Simulation summary

Q: What does HISS give for oxygen vacancy with incorporated hydrogen near the interface between amorphous Al2O3 and the amorphous SiO2 beneath it (0.6 Å into the amorphous Al2O3 from interface 1) (remark: one site in one model; the glass itself may hold the carrier; includes a wider rearrangement of the stack; the same calculation in HSE06 missed its lab check)?
A: The Fermi level above the amorphous Al2O3 VBM at which charge states +1 and -1 have equal formation energy is 5.56 eV.

Q: What does HSE06 give for N vacancy close to the GaN(0001)/Al2O3 interface (0.9 Å into the GaN from interface 2, the N face, (000-1), of GaN against Al2O3, at a site bonded to 1 Al + 3 Ga) (remark: one site in one model; one charge is only metastable; this method missed its lab check)?
A: The Fermi level above the amorphous Al2O3 VBM at which charge states 0 and -1 have equal formation energy is 5.31 eV and the depth of the (0/-1) defect level below the conduction band edge of amorphous Al2O3 is 0.13 eV.

Task: estimate the HSE06 result for an O vacancy near the interface of Al2O3 on cation-terminated In0.5Ga0.5As(001) (0.8 Å into the amorphous Al2O3 from interface 2, the lower cation-terminated (001) face of In0.5Ga0.5As against Al2O3, at a site bonded to 1 Al + 1 Ga + 1 In) (remark: one site in one model; one charge is only metastable; includes a wider rearrangement of the stack; this method missed its lab check).
Answer: Fermi level above the amorphous Al2O3 VBM at which charge states 0 and -1 have equal formation energy 2.95 eV, depth of the (0/-1) defect level below the conduction band edge of amorphous Al2O3 2.49 eV, (0/-2) charge transition level above the VBM of In0.5Ga0.5As 0.99 eV, energy from the 0/-2 defect transition level up to the In0.5Ga0.5As CBM -0.47 eV, Fermi level above the amorphous Al2O3 VBM at which charge states 0 and -2 have equal formation energy 2.95 eV and depth of the (0/-2) defect level below the conduction band edge of amorphous Al2O3 2.49 eV